Computed values

According to r2SCAN+rVV10, bixbyite-type Y₂O₃(111) prehydroxylated with 3.1 OH/nm² in bridge sites, after uptake of 3.1 HF/nm² (simulation cell with a 1.94 nm² cross-section parallel to the surface) (remark: a rebuilt layer, which a real surface needn't reach; from a provisional projection) has a mean ICOHP of the intact back bonds to Y before the modification (surface O bonded to 1 H of the added atoms) of -4.35 eV and a mean ICOHP of the intact back bonds to Y after the modification (surface O bonded to 1 H of the added atoms) of -2.56 eV.